First-principles data

Crystal; System; Method; Remark; Bader effective charge of hafnium in the ground state [e]; Bader charge of Hf with the core hole (hole charge included) [e]
clean m-HfO2(001); "surface Hf atom (bonded to 6 O; 0.9 Å below the adsorbate-free surface's top heavy atom) beside reacted HCOOH (split into CHO2 (on Hf) and H (on O)), areal coverage of 0.95 per square nanometer"; r2SCAN on r2SCAN+rVV10 geometries; "the surface is metastable, as it has a lower form; other products may be lower"; 2.65; 2.79